DFT results

orthorhombic ScTi₂N₃ (Immm, orthorhombic) was studied in DFT-r2SCAN, where its bulk elastic modulus equals 266 GPa. Within DFT-r2SCAN, orthorhombic KNb₃O₈ (Cmcm, orthorhombic) is found to have a bulk elastic modulus of 68 GPa. orthorhombic MoO₃ (Pmc2₁, orthorhombic) was studied in DFT-r2SCAN, where its bulk elastic modulus equals 32 GPa. Y2NiAg2 (I4/mmm) was studied in DFT-r2SCAN, where its bulk elastic modulus equals 85 GPa. LuHfN2 (R-3m) was studied in DFT-r2SCAN, where its bulk elastic modulus equals 236 GPa. Within DFT-r2SCAN, cubic ZnFe₃N₄ (P4̄3m, cubic) is found to have a bulk elastic modulus of 164 GPa. monoclinic Na₂ZnO₂ (P2₁/c, monoclinic) was studied in DFT-r2SCAN, where its bulk elastic modulus equals 68 GPa. Within DFT-r2SCAN, monoclinic Cu₆PtO₈ (C2/m, monoclinic) is found to have a bulk elastic modulus of 63 GPa.